1. SiCl₃I* → SiCl₃* + I* reaction on NiSi(010): non-spin-polarized r²SCAN+rVV10//rev-vdW-DF2 in VASP (remark: the same calculation in rev-vdW-DF2 missed its lab check; these minima needn't be the lowest) forward barrier from the local minimum just before the transition state 0.325 eV, reverse barrier from the local minimum just after the transition state 1.825 eV
2. surface reaction AlH(CH₃)(ads) → AlH(ads) + CH₃(ads) on RuAl(110): non-spin-polarized r²SCAN+rVV10//rev-vdW-DF2 in VASP (remark: the same calculation in rev-vdW-DF2 missed its lab check; these minima needn't be the lowest) forward barrier from the local minimum just before the transition state 1.554 eV, reverse barrier from the local minimum just after the transition state 0.956 eV